First-principles data

At the HISS level, HgS2Zr [C2/c] shows a computed E_gap of 0.00 eV.

At the DFT-HSE06 level, an Al2Fe8Si(100) slab [C2/m] (thickness t = 10.0 Å) shows a computed E_gap of 0.00 eV.

According to DFT-PBEsol, AgCuF3 [Pnma] has a computed E_gap of 0.00 eV.

According to DFT-HSE06, Pb4SSe3SnTe [Pm] has a computed E_gap of 0.34 eV.